| Crystal | Case | Method | Remark | Computed mean position of the majority-spin Re d level in the band gap with respect to the valence band top [eV] | Computed Ed,min − EV for the majority-spin Re d level in the gap [eV] | Computed E_top(Re d, majority spin, in gap) − E_VBM [eV] | Majority-spin in-gap Re d level occupation [%] | Re contribution to the Re d level within the band gap, majority-spin channel [%] |
|---|---|---|---|---|---|---|---|---|
| C2/m β-Ga2O3 with 4.17% Re-for-Ga substitution (1.6×10²¹ dopants per cm³) | ordered array of neutral impurities, 6 nearest-neighbor O, pure host's r2SCAN lattice, local symmetry Cs, spin-orbit coupling neglected | LAK on r²SCAN geometries | not checked against measurements; dopant states pin the Fermi level, so the carrier count is an estimate | 2.43 | 2.19 | 2.67 | 100 | 77 |